| Formula | Symmetry | System | lab value | Functional | Remark | Result |
|---|---|---|---|---|---|---|
| TiGaSb | Fdd2 | (100) surface, 3.9 Å film | - | rev-vdW-DF2 | - | electron work function 4.59 eV |
| (100) ordered W$_{0.5}$Mo$_{0.5}$N surface | Imm2, No. 44 | d$_{slab}$ = 7.2 Å | - | r2SCAN meta-GGA | - | electron work function 4.49 eV |
| indium antimonide (InSb) | - | (110) slab, thickness ~9 Å, P replacing the outermost Sb atoms | - | DFT-LDA | - | calculated minimum direct energy gap 0.509 eV |
| KMgAs | P63mc | Sb substituting for Mg, 1 in 8 | - | DFT (PBEsol) | doubtful: the moment doesn't fit the electron count, so bands are partly filled on this k-mesh | calculated ε(lowest unoccupied) − ε(highest occupied) 0.000 eV |
| aluminum indium gallium telluride (AlIn$_2$GaTe$_4$) | I222, No. 23 | - | - | DFT (PBE) | - | mean atomic volume 31.3 Å^3/atom |
| (100) intermetallic NiFe surface | C2/m, No. 12 | d$_{slab}$ = 16.2 Å | - | DFT (PBEsol) | - | electron work function 5.03 eV |
| MgAl$_2$S$_2$Se$_2$ | I4$_1$md, No. 109 | $\mathrm{V_{Al}}^{0}$, 28-atom host supercell, chemical potentials taken from the elemental phases | - | MACE-MPA-0+D3(BJ) (machine-learned potential) | - | formation energy 5.02 eV |
| GeSi2O6 | C2 | neutral Ge vacancy, 36-atom cell | - | DFT (PBEsol) | - | total spin moment m$_s$ of the cell 4 μB; largest local magnetic moment (spin contribution) 0.699 μB |
| In | - | (110) slab, around 15 Å in thickness | - | DFT (PBE) | - | a-axis length 4.628 Å; lattice parameter b 4.873 Å; mean nearest-neighbor separation 3.293 Å; vertical distance between the top and bottom atoms 11.86 Å |
| (010) intermetallic TaW surface | Cmmm, No. 65 | d$_{slab}$ = 6.9 Å | - | r2SCAN meta-GGA | - | surface energy per unit area 3.04 J/m^2 |
| Cu$_2$In$_2$S$_3$Se | C2, No. 5 | $\mathrm{Se_{S}}^{0}$ (site 1 of 2), 32-atom host supercell, chemical potentials taken from the elemental phases | - | PET-OMat-S (machine-learned potential) | - | formation energy 0.16 eV |
| niobium tungsten molybdenum silicide (NbW$_2$MoSi$_8$) | Cmmm, No. 65 | (010) slab, d$_{slab}$ = 11.9 Å | - | DFT (PBEsol) | - | mean nearest-neighbor separation 2.546 Å; geometric slab thickness excluding atomic radii 10.43 Å; closest atom–atom distance 2.493 Å |
| (10$\bar{1}$0) WZ InP surface | - | d$_{slab}$ = 7.2 Å | InP (F-43m): ionisation energy 5.7 eV (sum of gap and electron affinity) | HSE06 hybrid DFT | - | ionization potential 5.56 eV |
| cerium iridium phosphide (CeIr$_2$P$_2$) | P4/nmm, No. 129 | (100) slab, d$_{slab}$ = 8.2 Å | - | PET-OMat-S (machine-learned potential) | - | surface energy per unit area 1.13 J/m^2 |
| lithium tantalum niobium oxide (Li$_2$TaNbO$_6$) | Amm2, No. 38 | (010) slab, d$_{slab}$ = 9.8 Å | - | HSE06@PBE | - | calculated minimum direct energy gap 5.103 eV |
| tin silicide (SnSi$_5$) | Imm2, No. 44 | (010) slab, H-capped slab of thickness 17.8 Å | - | WC | - | ionization potential 4.17 eV |
| InAl$_2$P$_2$As | P3m1, No. 156 | $\mathrm{Si_{As}}$, substituted fraction x = 1/9 | - | DFT (PBEsol) | doubtful | total spin moment m$_s$ of the cell 0.479 μB; largest local magnetic moment (spin contribution) 0.046 μB |
| TaWS$_2$Se$_2$ | P3m1, No. 156 | $\mathrm{V_{Ta}}^{0}$, 24-atom host supercell, chemical potentials taken from the elemental phases | - | r2SCAN meta-GGA | doubtful: it includes the strain energy of another functional's geometry | formation energy 4.47 eV |
| indium sulfide (InS) | P$\bar{6}$m2, No. 187 | isolated sheet, 2-layer | - | r²SCAN+D3(BJ) | - | ionization potential 6.35 eV |
| KYF4 | R-3m | (11-20) surface, 4.0 Å film | - | DFT-LDA | - | ionization potential 8.18 eV |
| SiS$_2$ | P2$_1$/c, No. 14 | isolated sheet, 1L | - | DFT-LDA | - | harmonic mean of the directional hole effective masses 1.362 m0 |
| ordered W$_{0.5}$Mo$_{0.5}$O$_2$ | Cm, No. 8 | isolated sheet, 5-layer | - | HSEsol | - | EA 5.54 eV |
| (100) ordered PtGe$_{0.5}$Si$_{0.5}$ surface | Pmn2$_1$, No. 31 | d$_{slab}$ = 5.4 Å | - | PET-OMat-S (machine-learned potential) | - | surface energy per unit area 1.18 J/m^2 |
| (110) intermetallic LiPdAgIn surface | F$\bar{4}$3m, No. 216 | d$_{slab}$ = 6.8 Å | - | DFT (PBEsol) | - | mean nearest-neighbor separation 2.703 Å; geometric slab thickness excluding atomic radii 4.988 Å; closest atom–atom distance 2.674 Å |